1. tetragonal Ba3EuBr8 in I4/mmm: r2SCAN+rVV10 conduction-band effective mass 0.66 m_0